Calculated properties

| formula | symmetry | theory | calculated bandgap [eV] |
|---|---|---|---|
| MnInO₃ (indium manganite) | P6₃cm, hexagonal | HSE | 2.5 |
| full-Heusler Fe₂TaAl | - | TASK | 0.7 |
| Ra₂PO₂N₂H | Pnma, orthorhombic | HSE | 4.3 |
| CaLu₂O₄ | Fd3̄m, cubic | r2SCANh | 5.2 |